Au8Ag3In2 (space group Cmmm) / HSE06 hybrid DFT (remark: doubtful) / density of states within about 0.4 eV of the Fermi level: 0.277 states/eV per atom
tetragonal Fe3CoPtNi3 (space group P4mm), Li_{Ni} center (next to 4 Fe, 4 Ni and 4 Pt), substituted fraction x = 1/12 / r2SCAN meta-GGA / substitution energy: -0.18 eV
monoclinic Ag3Te2 (space group P2), Au_{Ag} center (10-fold site), substituted fraction x = 1/18 / r2SCAN meta-GGA / density of states within about 0.4 eV of the Fermi level: 0.470 states/eV per atom
cubic MgAgBi (space group F-43m), (110) slab, slab thickness = 11.7 Å / MVS / work function: 4.09 eV
monoclinic SrTcO3 (space group C2/m), (100) slab, slab thickness = 12.2 Å / r2SCAN+D3(BJ)-ATM / ionization energy: 3.61 eV
monoclinic TaW2Mo4 (space group Cm) / DFT (PBEsol) / bulk modulus: 283 GPa
tetragonal B3N2P (space group I-4m2) / PBEsol+D3(BJ) / theoretical smallest direct gap: 1.541 eV
gallium, slab model of the (010) surface, thickness ~12 Å, In replacing the outermost Ga atoms / optPBE-vdW / theoretical band gap: 0.00 eV
tetragonal Pd4In3Al (space group P4/mmm), (110) slab, slab thickness = 4.4 Å / r2SCAN meta-GGA (remark: doubtful) / density of states within about 0.2 eV of the Fermi level: 0.429 states/eV per atom
tetragonal IrGa4Al (space group I4/mcm), Sn_{Ga} center, substituted fraction x = 1/16 / r2SCAN+D3(BJ)-ATM (remark: doubtful: it includes the strain energy of another functional's geometry) / substitution energy: 0.18 eV
FeAl3Si2 (space group Pbcn), Mn substituting for Fe, 1 in 4 / DFT-LDA / density of states within about 0.4 eV of the Fermi level: 0.290 states/eV per atom
cubic PdBiS (space group P213), Cl_{S} center, substituted fraction x = 1/8 / PET-OMat-S (machine-learned potential) / substitution energy: -0.19 eV